Computed values

tetragonal Cr₂NiAu in P4/mmm by MN15-L => electronic DOS in a window of about ±0.4 eV centered on the Fermi energy 1.022 states/eV per atom, spin polarisation of the electronic states near the Fermi level -9.92 %, largest atomic spin magnetic moment 3.641 μ_B
orthorhombic MnFeCoNi in Pmmm, at 3 GPa by DFT (PBEsol) => electronic DOS in a window of about ±0.4 eV centered on the Fermi energy 1.335 states/eV per atom, largest atomic spin magnetic moment 2.249 μ_B
tetragonal La₄AsTe₇ in P4̄m2 by DFT (PBEsol) => electronic DOS in a window of about ±0.4 eV centered on the Fermi energy 0.211 states/eV per atom, isotropic shear modulus μ (Hill approximation) 31.03 GPa, aggregate Young's modulus Y (VRH) 79.69 GPa, single-crystal elastic constant C11 100.7 GPa, single-crystal elastic constant C12 58.13 GPa, single-crystal elastic constant C13 35.37 GPa
tetragonal Ir₈Li₃ZnGe₄ in I4/mmm by rev-vdW-DF2 => electronic DOS in a window of about ±0.4 eV centered on the Fermi energy 0.239 states/eV per atom
monoclinic Mo₃VS₂Se₆ in Pm, -1.2% biaxial strain in the (001) plane by r²SCAN+D3(BJ) => electronic DOS in a window of about ±0.4 eV centered on the Fermi energy 0.273 states/eV per atom, strain energy per atom 3.900 meV atom⁻¹, mean in-plane normal stress in the tension-positive convention -2.793 GPa
rhombohedral CrRuIrGa in R3m, +2% uniaxial strain along [1-100], other dimensions held by r2SCAN meta-GGA (remark: doubtful: the average over energy may be far from the value at the Fermi level itself, and can even change the other way) => electronic DOS in a window of about ±0.4 eV centered on the Fermi energy 0.286 states/eV per atom
monoclinic Sn₆P₃Se₄S₂ in C2/m by r²SCAN+D3(BJ) => electronic DOS in a window of about ±0.4 eV centered on the Fermi energy 0.210 states/eV per atom
hexagonal MgNi₂Te₃ in P6₃22, +1.6% biaxial strain in the (0001) plane, other dimensions held by HSE06 hybrid DFT => electronic DOS in a window of about ±0.4 eV centered on the Fermi energy 0.433 states/eV per atom, strain energy per atom 5.897 meV atom⁻¹, mean in-plane normal stress in the tension-positive convention 2.726 GPa